Compound  Space group  Case  experiment  Method  Remark  Result
Br6 Co1 Sn1  R-3  -  -  DFT-r2SCAN  -  theoretical density 4.936 g/cm3; mean distance to the closest neighbouring atom 2.598 angstrom; unit cell dimension a 6.577 angstrom; lattice parameter c 17.70 angstrom; ⟨d⟩ from the Br site to its 2 NNs 2.622 angstrom
Pb2 S4 Sn1 Zn1  Pmm2  -  -  DFT-PBEsol  -  formation energy from the elements -0.46 eV/atom
Au8 Mg1  I4/mmm  using the MgPt8 cell parameters  -  SCAN+rVV10  -  density of states within about 0.2 eV of the Fermi energy 0.295 states/eV per atom
VGa  Cmcm  -  -  PET-MAD-S 1.6 (machine-learned potential)  -  formation energy from the elements -0.19 eV/atom
ReCl6  P-31m  -  -  DFT (LDA)  -  magnetic moment 0.00 μ_B/atom
beta-Mg2SiO4  -  P = 20 GPa  -  DFT-r2SCAN  -  maximum first-shell bond length around oxygen 1.977 angstrom; volumetric strain -8.913 %
Mn3Pd3Pt2Ni2  P4mm  -  -  DFT-PBEsol  -  magnetic moment 1.25 μ_B/atom
Ag6 Cu3 In2  C2/m  -  -  MACE-MPA-0 (machine-learned potential)  -  compression modulus 82 GPa
C1 Si1  P3m1  -  C1 Si1 (2H, P63mc): band gap = 3.3 eV (298 K, indirect, approximate)  DFT (LDA)  -  calculated band-gap energy 0.96 eV
In1 Te2  Pa-3  -  -  DFT (LDA)  -  density of states within about 0.4 eV of the Fermi energy 0.500 states/eV per atom
Al3 Ti4  P6/mmm  -1% uniaxial deformation along [11-20]  -  SevenNet-0 (machine-learned potential)  -  mean atomic volume 16.6 Å^3/atom
Br1 P1 Pb1 Sr1  R3m  -  -  rev-vdW-DF2  -  photon energy at which the absorption coefficient reaches 10 μm⁻¹ 2.204 eV; reflectivity R(λ = 589 nm) 31.97 %; 589 nm refractive index 3.560; extinction coefficient at 589 nm 0.373; 193 nm refractive index 1.050; extinction coefficient at 193 nm 1.528
Al1 Co3 Mn2  P-3m1  -  -  DFT-PBEsol  -  DOS spin polarization near E_F 76.37 %; largest single-site spin moment (m_max) 2.643 μ_B
Al4 Ga2 P3 Sb3  P-4m2  -  -  rMGGAC  -  CBM effective mass 0.26 mₑ
Cr1 Cu2  I4/mmm  -  -  DFT-r2SCAN  not the ground state; doubtful  density of states within about 0.2 eV of the Fermi energy 0.793 states/eV per atom; mean magnitude of the group velocity on the Fermi surface 3.540 10⁵ m/s; Hill shear modulus 53.27 GPa; E_VRH 146.7 GPa; elastic tensor component C11 381.2 GPa; elastic tensor component C12 76.00 GPa
Sc2In3AlN6  P3m1  -  -  PET-MAD-S 1.6 (machine-learned potential)  -  lowest zone-center optical phonon frequency (negative if imaginary) 74.73 cm-1